{"compound": "PtTe2", "space_group": "P-3m1", "system": "(0001) surface, slab: large", "method": "DFT-r2SCAN", "adsorption energy of O by r2SCAN [eV]": 2.27, "adsorption energy of OH by r2SCAN [eV]": 1.07, "adsorption energy of O less that of OH by r2SCAN [eV]": 1.20}
{"compound": "ZrAg20Au15", "space_group": "Pmm2", "method": "DFT-r2SCAN", "net moment [μB per atom]": 0.0}
{"compound": "monoclinic LiBi3S5", "space_group": "C2/m", "method": "r2SCAN+rVV10", "energy of formation [eV per atom]": -0.6}
{"compound": "monoclinic ordered BeSiAs1.5P0.5", "space_group": "C2", "method": "DFT-r2SCAN", "binding energy of a hydrogen-like donor [meV]": 59.2, "orbital radius of a hydrogen-like donor [Å]": 11.4, "static permittivity that screens a point charge": 10.4}